| formula | system | method | remark | Bader charge on Nb at the site of attack [e] | Bader charge on the leaving O atom [e] | net atomic charge of the molecule's O from Bader analysis [e] | Bader charge q(H) of the transferred atom [e] |
|---|---|---|---|---|---|---|---|
| amorphous Nb2O5 | reaction Nb-O + CH3OH → Nb-OCH3 + H-O of one molecule with one Nb-O bond, at one 2.05 Å bond picked as typical, with the attacked Nb bonded to 7 O, and the leaving O to 2 Nb at an angle of 110° to the bond, with the molecule beside it, before it reacts | r²SCAN+rVV10 | a learned potential made the glass; other bonds change too | 2.84 | -1.05 | -1.18 | 0.65 |